- NH3* → NH2* + H* step on the (111) facet of Ir precovered with 1.9 hfac per nm², 1.61 nm² cell, hfac: hexafluoroacetylacetonate: RPBE//rev-vdW-DF2 activation energy from the adsorbed reactant 1.63 eV